Calculated properties

| formula | symmetry | theory | remark | DOS within ~0.2 eV of E_F [states/eV per atom] |
|---|---|---|---|---|
| BaO6Ru2Sn | P4/mmm, no. 123 | DFT (PBE) | doubtful | 0.543 |